3R-molybdenum disulfide [R3m, #160], sheet, thickness 1 layer
functional: DFT-LDA
remark: doubtful
mh* (harmonic average over directions): 2.963 m0

H4MgCdO4 [C2/m, #12]
functional: PBEsol+D3(BJ)
remark: doubtful
mh* (harmonic average over directions): 1.103 m0

Sn2GeSiO8 [P2/m, #10]
functional: BLYP
mh* (harmonic average over directions): 1.438 m0

In2TeS [Pmn21, #31]
functional: GGA-PBEsol
mh* (harmonic average over directions): 0.442 m0

As4SeS5 [Cm]
functional: PBE+D3(BJ)
remark: doubtful
mh* (harmonic average over directions): 0.399 m0

3R-MoSSe, sheet, 3 layers thick
functional: DFT-LDA
mh* (harmonic average over directions): 0.900 m0

SnGeSi4O12 [C2, #5]
functional: MS2
remark: doubtful
mh* (harmonic average over directions): 2.969 m0

AlInGa4As6 [C222, #21]
functional: rSCAN
mh* (harmonic average over directions): 0.108 m0